Simulation summary

According to PET-MAD-S 1.6 (machine-learned potential), YSc2Al3N6 (P2/m) has a Hill shear modulus of 138.5 GPa, a modulus of elasticity (Hill average) of 329.4 GPa, a maximum zone-centre vibrational frequency of the computational cell of 756.4 cm⁻¹, a ν_VRH of 0.189, a polycrystalline longitudinal sound velocity of 9.109 km s⁻¹ and a transverse acoustic velocity v_T in polycrystalline form of 5.639 km s⁻¹.